NiGa$_5$ (space group No. 140) by r2SCAN → average Ni Bader charge -0.52 e, average Ga Bader charge 0.10 e
La6NiRu2 (space group C2/m) by r2SCAN → plasma frequency 2.71 eV, RMS Fermi velocity 3.19 ×10⁵ m/s, ρ·λ 23.1 ×10⁻¹⁶ Ω m², ω$_p$,min 2.14 eV, ħω_p (max) 3.01 eV, electrical resistivity times electron mean free path (ρ·λ) for transport along the best axis 19.1 ×10⁻¹⁶ Ω m²
ScFeCoP$_2$ (space group No. 119) by r2SCAN → mean atomic volume 12.5 Å³ per atom
Mg$_2$ZnF$_6$ (space group No. 164) by r2SCAN → elastic constant C$_{11}$ 171 GPa, elastic constant C$_{12}$ 63.7 GPa, elastic constant C$_{13}$ 49.4 GPa, elastic constant C$_{33}$ 86.6 GPa, elastic constant C$_{44}$ 34.4 GPa, elastic constant C$_{14}$ 3.5 GPa
K4TlPu3O12 (space group Fmmm) by r2SCAN → electron density-of-states effective mass 3.8 m0, effective conduction band density of states (300 K) 1.8e+20 cm^-3, E(next same-spin CB) − E(lowest CB) 0.07 eV, valence-band hole effective mass 8.0 m0, effective hole mass for density of states calculations 9.2 m0, effective valence band density of states (300 K) 7e+20 cm^-3
LaPtCu (space group P63/mmc) by r2SCAN → elastic constant C$_{11}$ 144 GPa, elastic constant C$_{12}$ 122 GPa, elastic constant C$_{13}$ 68.8 GPa, elastic constant C$_{33}$ 101 GPa, elastic constant C$_{44}$ 21.5 GPa
La$_4$Bi$_2$SbP (space group No. 10) by r²SCAN+rVV10 → antimony electric field gradient (V$_{zz}$) -0.96 ×10²¹ V/m², Sb quadrupolar asymmetry parameter η$_Q$ 0.65, Sb quadrupolar coupling magnitude 12.7 MHz, highest-frequency Sb NQR line 3.55 MHz, phosphorus electric field gradient (V$_{zz}$) -0.35 ×10²¹ V/m², P quadrupolar asymmetry parameter η$_Q$ 0.77
Ca$_2$Ir$_2$In (space group No. 15) by r2SCAN → interband ε$_2$ averaged over 800–2500 nm 22